Computed values

scheelite-type LuVO4 (I41/a), holes | r2SCAN + SOC | Seebeck coefficient at 600 K and a carrier concentration of 1e+18 cm⁻³ 815 μV K⁻¹ | Seebeck coefficient at 600 K and a carrier concentration of 1e+19 cm⁻³ 617 μV K⁻¹ | Seebeck coefficient at 600 K and a carrier concentration of 1e+20 cm⁻³ 419 μV K⁻¹ | Seebeck coefficient at 600 K and a carrier concentration of 1e+21 cm⁻³ 226 μV K⁻¹
CaMn2PN (Cmcm) | DFT-r2SCAN | magnetic moment 0.00 Bohr magnetons per atom
NiCr2S4 (C2/m) | r2SCAN and PBEsol+U | frequency ω of the strongest infrared-active mode 229 cm^-1 | I_IR of the strongest band 792 km/mol | total integrated IR intensity 2205 km/mol | highest LO frequency of the IR-active modes 386 cm^-1
cubic HgCd7Te8 (F-43m) | r2SCAN + SOC (remark: The undoped crystal's own electrons and holes change the coefficient by 10 μV/K or more up to 10¹⁸ per cm³ at 900 K, and the second set's often at heavier doping and lower temperature too. Those values hang on the gap, and on giving electrons and holes the same relaxation time. r2SCAN usually makes a gap too narrow. HSE06 gives these bands a gap of 1.00 eV) | intrinsic Seebeck coefficient at 600 K -385 μV K⁻¹ | intrinsic Seebeck coefficient at 900 K -250 μV K⁻¹
tetragonal V5Sb4 (I4/m) | DFT-r2SCAN | coefficient of thermal expansion (CTE) in the a direction at room temperature 7.7 ppm/°C | linear thermal expansion coefficient α_b at room temperature 7.7 ppm/°C | lattice thermal expansion coefficient (1/c)(dc/dT) at room temperature 18.7 ppm/°C
trigonal MgZn4O5 (P3m1), calculated at 600 K | DFT-r2SCAN | cubic force at classical thermal amplitudes (% of harmonic) 30 | four-phonon scattering as a percentage of all scattering of heat-carrying phonons 19
orthorhombic Ba2Se3 (Cmc21), calculated at 300 K | r2SCAN+rVV10 | phonon frequency at which cumulative κ_lat reaches 50% of the total 31 cm^-1 | phonon frequency at which cumulative κ_lat reaches 90% of the total 114 cm^-1
LaB2C2 (P4/mbm) | DFT-r2SCAN | √⟨u²⟩ per Cartesian component for La at 298 K 0.064 Å | √⟨u²⟩ per Cartesian component for B at 298 K 0.065 Å | √⟨u²⟩ per Cartesian component for C at 298 K 0.065 Å